Calculated properties

HSE06 predicts that Mg2RuGa in P63/mmc has a DOS within ~0.2 eV of EF of 0.483 states/eV per atom.